First-principles data

Formula & Case & Method & Remark & E$_B$(O 1s) (adsorbate-free surface E$_{vac}$ = 0, calibrated to one experimental line) [eV] & O 1s binding energy shift relative to the substrate peak [eV] \\
\hline
α-cristobalite SiO2(101) with 4.9 single silanols per nm² & O atom (in AlCl3HHfO2; bonded to H and Al; accepting an H bond from O) of the adsorbed product of the step Al-O-H* + HfCl4 → Al-O-HfCl3* + HCl (earlier: AlMe3 monomer binds at O-H and loses Me as CH4, then H2O replaces the grafted group's Me with OH, releasing CH4 (twice)), coverage 0.61 per nm² & HSE06 ΔSCF on r²SCAN+rVV10 geometries & its lab check passed, but had no case like this; the product may have lower forms & 537.77 & -0.18 \\